Calculated properties

monoclinic Ag2CdP2S6 in C2/c, 2D sheet, 1-layer | r²SCAN+D3(BJ) | average electron effective mass 0.22 m0
Ac4Cd4As3PO4 in I4mm | PBEsol | average electron effective mass 0.14 m0
trigonal K2AgCoH6 in P-3m1 | optB88-vdW | average electron effective mass 0.77 m0
monoclinic ordered WS1.5Te0.5 in C2/m | BEEF-vdW | average electron effective mass 0.58 m0
monoclinic ScSbSe3 in P21/m | vdW-DF-C09 | average electron effective mass 0.72 m0
tetragonal ordered Cs0.5Rb0.5HCl2 in I422 | HISS+SOC | average electron effective mass 0.44 m0
monoclinic CaYO2Cl in C2/m | r2SCAN | average electron effective mass 0.46 m0
rhombohedral Al4NP3 in R3m | optB88-vdW | average electron effective mass 0.20 m0
monoclinic ordered Cd0.6Zn0.4Se0.6Te0.2S0.2 in Cm | r2SCAN | average electron effective mass 0.11 m0
triclinic Al2SnI4Br2 in P1 | r²SCAN+D3(BJ) (remark: doubtful) | average electron effective mass 1.38 m0
SnGe4Si in Cm | GAM | average electron effective mass 0.02 m0
Na5HCl4 in I4/mmm | PBEsol+D3(BJ) | average electron effective mass 0.41 m0
rhombohedral In5GaNP4As in R3 | r²SCAN+D3(BJ)-ATM | average electron effective mass 0.06 m0
MgZn2HgSe2Te2 in Pm | LDA | average electron effective mass 0.05 m0
MgZn2V2O8 in C2/m | LDA (remark: doubtful) | average electron effective mass 3.76 m0
triclinic Mg6S4TeSe in P1 | mBJ | average electron effective mass 0.32 m0